Crystal	Space group	System	Functional	Remark	Result
α-Ti$_3$O$_5$	-	(001) surface, 14.9-Å-thick slab	PBE	-	workfunction 3.00 eV
ordered Sn$_{0.5}$Ge$_{0.5}$	No. 129	-	PBE	-	lattice parameter a 3.715 angstrom; c lattice constant 6.935 angstrom
TaNb5O15	P1	-	PBEsol	-	hole eff. mass (directional harmonic avg.) 2.025 mₑ; formation energy referenced to the Cm phases of Ta$_2$O$_5$ and Nb$_2$O$_5$ -1.862 meV/atom
In$_4$Al$_2$As$_3$N$_3$	No. 8	-	PBE	-	average distance from N to its 2 nearest neighbors 2.016 angstrom; average distance from As to its 2 nearest neighbors 2.506 angstrom
GeSn$_3$PO$_7$	No. 25	dopants far apart	PBE	-	lattice parameter a 6.331 angstrom; unit cell dimension b 6.854 angstrom; c lattice constant 7.709 angstrom; shortest P···P pair distance d$_{min}$ 4.770 angstrom
Zr$_2$TiN$_3$	No. 139	-	PET-OMAD-S (machine-learned potential)	-	V/N 11.1 Å³/atom
AuCuSnBi	No. 156	(11$\bar{2}$0) surface, 6.7-Å-thick slab	r²SCAN	-	workfunction 4.50 eV
HgAg$_3$	No. 221	-	PBE	-	theoretical bandgap 0.00 eV
TaWS$_2$Se$_2$	No. 156	neutral F interstitial, supercell size: 24 atoms, reference: pure elements	PBE+D3(BJ)	-	E$_f$ -0.67 eV
AgAu	P4/mmm	-	PBEsol	-	density 15.10 g/cm3; avg. NN distance r$_{NN}$ 2.851 angstrom; average distance from Ag to its 12 nearest neighbors 2.873 angstrom; average distance from Au to its 12 nearest neighbors 2.873 angstrom
rutile (TiO$_2$)	-	neutral H interstitial, Ti-rich limit, 24-atom supercell	LDA	doubtful: it includes the strain energy of another functional's geometry	E$_f$ -0.17 eV
Na2SeO4	Fddd	neutral Se-on-Na antisite, 28-atom cell, from the pure elements	PBE	-	E$_f$ 5.43 eV